Calculated properties

compound & symmetry & case & theory & remark & result \\
\hline
Co₅Ru₂ & - & (0001) film, roughly 14 Å in thickness, a {111} face of the cubic parent, outermost ruthenium substituted with iron & HSE06 & - & workfunction 4.7 eV \\
AgMo₉Pt₂ & P2/m & neutral Pt antisite on the Mo site (site 1 of 4), supercell size: 24 atoms, reference: pure elements & PBEsol & - & defect formation energy -0.7 eV \\
AlGaLaPd & R3m & Cd substitutional on Ga, site fraction 1/8 & HSE06 & doubtful: it includes the strain energy of another functional's geometry & substitutional energy 1.0 eV \\
CaGeNi & P4/nmm & - & HISS & - & DOS within ~0.2 eV of EF 0.497 states/eV per atom \\